DFT results

MnS (P63/mmc), -0.8% uniaxial strain along [11-20]; SCAN; max. atomic spin moment ms 4.214 μB [measured: unstrained MnS (α, Fm-3m): ordered moment = 5 μB (for Mn, low temperature, neutron diffraction)]
tantalum niobium nitride (Ta2NbN3) (P-62m), strained +3% in shear between [1-100] and [11-20]; DFT (PBEsol); nearest-neighbor distance averaged over all atoms 2.078 Å; shortest N nearest-neighbour distance 2.035 Å; first-shell N bond distance (max.) 2.161 Å
MgGeTi2O6 (R3); LDA+U; electron effective mass m* 2.21 m0
iron nitride (Fe4N) (R-3m); MACE-MPA-0 (machine-learned potential); E_form 0.1 eV per atom [measured: Fe4N (Pm-3m): formation enthalpy = -11.088 kJ/mol (298 K)]